Calculated properties

Task: estimate the r²SCAN result for Ga2Ge in Pmma.
Answer: magnetic moment 0.00 μ_B/atom

Q: What does r²SCAN give for Na4Mg4Pb3 in I4/mmm?
A: The magnetic moment is 0.00 μ_B/atom.

Q: What does r²SCAN+rVV10 give for rhombohedral Li1 N2 O1 Y1 Zr1 in #160?
A: The magnetic moment is 0.00 μ_B/atom.

Task: estimate the r²SCAN+U result for Lu2NiO5 in C2/m.
Answer: magnetic moment 0.00 μ_B/atom